| Crystal | Symmetry | Case | experiment | Method | Result |
|---|---|---|---|---|---|
| rock-salt CdO(001) surface | - | 9.6 Å film | - | PBE | mean nearest-neighbor separation 2.379 Å; extent of the slab's atomic coordinates along the surface normal 7.165 Å; minimum distance between any two atoms 2.374 Å |
| Co2 Fe1 | - | thin (0001)-oriented layer, about 12 Å thick ({111} on the underlying cubic axes), with Pd for the outermost Co | - | PBE | maximum atom-resolved spin moment 2.722 Bohr magnetons |
| GaAlO3 | Cm | Zn substituting for Ga (6-fold site), 1 in 6 | - | r2SCAN | M$_{tot}$ per cell 1 Bohr magnetons; maximum atom-resolved spin moment 0.139 Bohr magnetons |
| sulvanite-type Cu$_3$TaTe$_4$ | - | - | - | PET-OMat-S+D3(BJ) (machine-learned potential) | formation energy from the elements -0.17 eV/atom |
| CsCl | - | (001) film, about 11 Å thick, with Ag for the outermost Cs | - | PBE | E$_{vac}$ − E$_{CBM}$ 5.62 eV |
| Al1 C6 Hf4 Nb1 | C2, #5 | - | - | MACE-MPA-0 (machine-learned potential) | VRH shear modulus G 157.7 GPa; Young's modulus (Voigt–Reuss–Hill average) 391.9 GPa; largest normal-mode wavenumber at the simulation cell's Brillouin-zone center 688.2 cm⁻¹; energy relative to the composition-weighted average of Hf$_5$NbC$_6$ and Al$_5$NbC$_6$ in their C2/m forms 54.24 meV atom⁻¹; Poisson's ratio (Voigt–Reuss–Hill average) 0.242; polycrystalline P-wave velocity 6.682 km/s |
| F8 Fe1 Mg2 Ni1 | Immm, #71 | - | - | PBEsol | formation energy from the elements -2.65 eV/atom |
| ordered GaP$_{0.5}$As$_{0.5}$ | R3m, #160 | - | GaP0.5As0.5 (alloy, F-43m): smallest direct gap 2.04 eV (polycrystal, 1e+17 carriers per cm³, 300 K, electroreflectance) | HSE06+D3(BJ)-ATM | calculated smallest valence-to-conduction band gap at the same k-point 2.011 eV |
| C3 Hf2 Ta1(10$\bar{1}$0) surface | P$\bar{3}$m1, #164 | 8.3 Å film | - | SevenNet-l3i5 (machine-learned potential) | surface energy 3.42 J/m^2 |
| RuCoSi2 | P21 | (001) surface, 13.7 Å film | - | PBEsol | work function φ 4.60 eV |
| W2Mo2SSe7 | P3m1 | neutral S-on-Se antisite (site 2 of 7), 36-atom cell | - | HSE06@PBE | calculated widest gap in the density of states around E$_F$ 1.083 eV; calculated E$_{LUMO}$ − E$_{HOMO}$ 1.083 eV |
| MgHfN2 | I-42d | In substituting for Hf, 1 in 8 | - | PBE | calculated widest gap in the density of states around E$_F$ 2.450 eV; calculated E$_{LUMO}$ − E$_{HOMO}$ 0.000 eV |